1. aluminum monoxycarbide (Al2CO) (Pna21, No. 33): r2SCAN meta-GGA spontaneous electric polarisation (P_s) 129 μC/cm², upper limit of the energy barrier to polarisation reversal 142 meV atom⁻¹, polar well depth ΔE per atom (upper bound) -13.6 meV atom⁻¹, upper limit of the intrinsic coercive field 75.5 MV/cm, energy of the nonpolar reference structure relative to the polar phase -13.6 meV atom⁻¹
2. Bi2CaO6Ti (R3, No. 146): r2SCAN meta-GGA spontaneous electric polarisation (P_s) 109 μC/cm², upper limit of the energy barrier to polarisation reversal 90.8 meV atom⁻¹, polar well depth ΔE per atom (upper bound) 7.6 meV atom⁻¹, upper limit of the intrinsic coercive field 38.2 MV/cm, energy of the nonpolar reference structure relative to the polar phase 7.6 meV atom⁻¹
3. Ca2MoN4Zn (Pmn21, No. 31): r2SCAN meta-GGA spontaneous electric polarisation (P_s) 97.3 μC/cm², upper limit of the energy barrier to polarisation reversal 178 meV atom⁻¹, polar well depth ΔE per atom (upper bound) 178 meV atom⁻¹, upper limit of the intrinsic coercive field 37.5 MV/cm, energy of the nonpolar reference structure relative to the polar phase 178 meV atom⁻¹
4. orthorhombic silver sulfate (Fddd, No. 70): r2SCAN meta-GGA spontaneous electric polarisation (P_s) 0.0 μC/cm²
5. Al2O4Sn (Ama2, No. 40): r2SCAN meta-GGA spontaneous electric polarisation (P_s) 98.4 μC/cm², upper limit of the energy barrier to polarisation reversal 163 meV atom⁻¹, polar well depth ΔE per atom (upper bound) 132 meV atom⁻¹, upper limit of the intrinsic coercive field 67.6 MV/cm, energy of the nonpolar reference structure relative to the polar phase 132 meV atom⁻¹
6. MgZnSeS (P3m1): r2SCAN meta-GGA spontaneous electric polarisation (P_s) 55.2 μC/cm², upper limit of the energy barrier to polarisation reversal 132 meV atom⁻¹, polar well depth ΔE per atom (upper bound) 132 meV atom⁻¹, upper limit of the intrinsic coercive field 30.9 MV/cm, energy of the nonpolar reference structure relative to the polar phase 132 meV atom⁻¹
7. potassium tetrachlorozincate (K2ZnCl4) (Pna21, No. 33): r2SCAN+rVV10 spontaneous electric polarisation (P_s) 0.4 μC/cm², upper limit of the energy barrier to polarisation reversal 0.0 meV atom⁻¹, polar well depth ΔE per atom (upper bound) 0.0 meV atom⁻¹, energy of the nonpolar reference structure relative to the polar phase 0.0 meV atom⁻¹
8. CdK2Pb (Cmcm, No. 63): r2SCAN meta-GGA spontaneous electric polarisation (P_s) 0.0 μC/cm²
9. BO9Tb3W (P63, No. 173): r2SCAN meta-GGA (remark: 4f levels left out) spontaneous electric polarisation (P_s) 49.1 μC/cm², upper limit of the energy barrier to polarisation reversal 52.0 meV atom⁻¹, polar well depth ΔE per atom (upper bound) 52.0 meV atom⁻¹, upper limit of the intrinsic coercive field 23.9 MV/cm, energy of the nonpolar reference structure relative to the polar phase 52.0 meV atom⁻¹
10. ordered Mg0.5Cd0.5Te (Pmn21, No. 31): r2SCAN+rVV10 spontaneous electric polarisation (P_s) 44.0 μC/cm², upper limit of the energy barrier to polarisation reversal 118 meV atom⁻¹, polar well depth ΔE per atom (upper bound) 118 meV atom⁻¹, upper limit of the intrinsic coercive field 29.4 MV/cm, energy of the nonpolar reference structure relative to the polar phase 118 meV atom⁻¹
11. ordered W0.25Mo0.75Se2 (P-6m2, No. 187): r2SCAN+rVV10 spontaneous electric polarisation (P_s) 0.0 μC/cm²
12. nickel stannate (NiSnO3) (R3c, No. 161): r2SCAN+U spontaneous electric polarisation (P_s) 82.5 μC/cm², upper limit of the energy barrier to polarisation reversal 213 meV atom⁻¹, polar well depth ΔE per atom (upper bound) 213 meV atom⁻¹, upper limit of the intrinsic coercive field 51.7 MV/cm, energy of the nonpolar reference structure relative to the polar phase 213 meV atom⁻¹